DFT results

* oxygen vacancy (V_O) in the vicinity of the β-Ga2O3(-201)/amorphous SiO2 interface, 1.7 Å into the β-Ga2O3 from interface 1, total charge 0, reaction: the O vacancy + H2 → 2 H on its cations: HISS (remark: one path at one site in one model; not checked against measurements) E_a (forward) 0.93 eV, reverse barrier 2.32 eV, ΔE_rxn -1.39 eV